First-principles data

- Bi$_2$AgBa$_2$ in C2/m: r2SCAN+rVV10 Ba 5d partial density of states at the Fermi level per eV per Ba atom 0.033, Ag 4d partial density of states at the Fermi level per eV per Ag atom 0.007, Bi 6s partial density of states at the Fermi level per eV per Bi atom 0.008, Bi 6p partial density of states at the Fermi level per eV per Bi atom 0.056
- Bi$_3$La$_6$AsTe$_2$ in C2/m: r2SCAN+rVV10 La 5d partial density of states at the Fermi level per eV per La atom 0.57, La 4f partial density of states at the Fermi level per eV per La atom 0.091, Bi 6s partial density of states at the Fermi level per eV per Bi atom 0.002, Bi 6p partial density of states at the Fermi level per eV per Bi atom 0.090, As 4s partial density of states at the Fermi level per eV per As atom 0.002, As 4p partial density of states at the Fermi level per eV per As atom 0.057
- Ga$_2$Pd$_3$Y$_3$ in Cmcm: r2SCAN Y 4d partial density of states at the Fermi level per eV per Y atom 0.95, Pd 4d partial density of states at the Fermi level per eV per Pd atom 0.20, Ga 4s partial density of states at the Fermi level per eV per Ga atom 0.041, Ga 4p partial density of states at the Fermi level per eV per Ga atom 0.83
- Ga$_3$InCu$_4$La$_2$ in P$\bar{4}$m2: r2SCAN Ga 4p partial density of states at the Fermi level per eV per Ga atom 0.60
- LaPtGe2 in Immm: r2SCAN La 5d partial density of states at the Fermi level per eV per La atom 0.37, La 4f partial density of states at the Fermi level per eV per La atom 0.080, Pt 5d partial density of states at the Fermi level per eV per Pt atom 0.16, Ge 4s partial density of states at the Fermi level per eV per Ge atom 0.028, Ge 4p partial density of states at the Fermi level per eV per Ge atom 0.24
- RuNbTa$_4$ in P4/mmm: r2SCAN Ta 5d partial density of states at the Fermi level per eV per Ta atom 0.60, Nb 4d partial density of states at the Fermi level per eV per Nb atom 0.81, Ru 4d partial density of states at the Fermi level per eV per Ru atom 0.30
- IrLa$_2$Si$_3$ in Fmmm: r2SCAN La 5d partial density of states at the Fermi level per eV per La atom 0.41, La 4f partial density of states at the Fermi level per eV per La atom 0.040, Ir 5d partial density of states at the Fermi level per eV per Ir atom 0.22, Si 3p partial density of states at the Fermi level per eV per Si atom 0.17
- Hf3TiPt2N in Immm: r2SCAN Hf 5d partial density of states at the Fermi level per eV per Hf atom 0.37, Ti 3d partial density of states at the Fermi level per eV per Ti atom 0.76, Pt 5d partial density of states at the Fermi level per eV per Pt atom 0.13, N 2p partial density of states at the Fermi level per eV per N atom 0.034
- CrNi$_2$Se$_4$ in Imma: r2SCAN Ni 3d partial density of states at the Fermi level per eV per Ni atom 0.59, Cr 3d partial density of states at the Fermi level per eV per Cr atom 0.24, Se 4p partial density of states at the Fermi level per eV per Se atom 0.30
- Al$_4$PtNi$_{15}$ in P4/mmm: r2SCAN Ni 3d partial density of states at the Fermi level per eV per Ni atom 0.83, Pt 5d partial density of states at the Fermi level per eV per Pt atom 1.10, Al 3p partial density of states at the Fermi level per eV per Al atom 0.14
- AlPdSc in Pnma: r2SCAN Sc 3d partial density of states at the Fermi level per eV per Sc atom 0.64, Pd 4d partial density of states at the Fermi level per eV per Pd atom 0.12, Al 3p partial density of states at the Fermi level per eV per Al atom 0.38
- Au3In2Si in Cmcm: r2SCAN Au 5d partial density of states at the Fermi level per eV per Au atom 0.069, In 5s partial density of states at the Fermi level per eV per In atom 0.11, In 5p partial density of states at the Fermi level per eV per In atom 0.28, Si 3p partial density of states at the Fermi level per eV per Si atom 0.30